First-principles data

zirconium aluminum carbide Zr$_{6}$AlC$_{4}$ in Cmcm, No. 63
functional: r²SCAN
average net Bader charge per Zr atom: 1.65 e
average net Bader charge per Al atom: -1.45 e
average net Bader charge per C atom: -2.11 e

Tl2NiMn2O6 in R-3
functional: HSE06
computed direct band gap: 2.22 eV
computed band-gap energy (incl. SOC): 1.50 eV

ZrAuB in Cmcm
functional: r²SCAN
remark: metallic, and in good metals electrons carry most of the heat
bulk-to-shear modulus ratio: 1.73
longitudinal sound velocity: 5.40 km/s
transverse elastic wave velocity v$_{t}$: 3.08 km/s
average sound velocity: 3.43 km/s
T$_{Debye}$: 419 K
minimum lattice contribution to the thermal conductivity: 1.1 W/(m K)

monoclinic WO$_{2}$
functional: r2SCAN+U
bulk-to-shear modulus ratio: 2.32
longitudinal sound velocity: 6.05 km/s
transverse elastic wave velocity v$_{t}$: 3.16 km/s
average sound velocity: 3.54 km/s
T$_{Debye}$: 468 K
minimum lattice contribution to the thermal conductivity: 1.4 W/(m K)